compound	symmetry	system	method	remark	result
TiAg	R-3m	-	PBEsol	-	bulk modulus B0 123 GPa
Ca2InBi5	I4/mmm	-	PET-OMat-S (machine-learned potential)	-	single-crystal elastic constant C44 13.05 GPa; Poisson's ratio from the Hill-averaged bulk and shear moduli 0.414; longitudinal sound speed in the polycrystalline material 2.404 km/s; transverse elastic wave velocity in the polycrystal 0.922 km/s; ΘD (elastic) 99.41 K
C10H6As4O4	Fmmm	(001) biaxial strain, ε = -2.4%	HSE06+D3(BJ)	-	atomic volume 14 Å³/atom
MnIr2	Cmcm	-	LDA (VWN)	not the ground state; doubtful	electronic density of states near the Fermi level (within about 0.2 eV) 0.977 states/eV per atom
Ca3HgO	Pm-3m	-	r2SCAN	-	atomic volume 22 Å³/atom
Fe3Co2Ni5	P3m1	-	MACE-MPA-0 (machine-learned potential)	-	single-crystal elastic constant C44 43.91 GPa; Poisson's ratio from the Hill-averaged bulk and shear moduli 0.342; longitudinal sound speed in the polycrystalline material 5.474 km/s; transverse elastic wave velocity in the polycrystal 2.680 km/s; ΘD (elastic) 399.4 K
SrPtCuGa2	P4/nmm	+1.5% (001) biaxial strain, out-of-plane dimension fixed	r2SCAN	-	calculated bandgap 0.0 eV
BaMoSe3	P63/mmc	at 4 GPa	r2SCAN	-	ΔV/V -7.001 %